Calculated properties

Crystal, Symmetry, Method, "Bandgap (r2SCAN, SOC not included) [eV]"
LiBr·H2O, Cmcm, DFT-r2SCAN, 5.13
BaInAlF6, P3m1, DFT-r2SCAN, 4.47
MgSc2HfN4, P2/m, DFT-r2SCAN, 0.15
C14H12F2N4O4, Cc, DFT-r2SCAN, 3.62
Bi2SnSe4, Cmcm, DFT-r2SCAN, 0.79
Na4CaP6O18, C2/c, DFT-r2SCAN, 6.21
Sr2AuP, P21/m, DFT-r2SCAN, 1.01
Li2CaPbBr6, R3, DFT-r2SCAN, 4.00
KCrS3, Immm, DFT-r2SCAN, 1.09
C8H8HgN4S2, Fdd2, DFT-r2SCAN, 2.85
Sr2HfCl8, C2/m, DFT-r2SCAN, 4.20
KH2Cl3, C2/c, DFT-r2SCAN, 6.21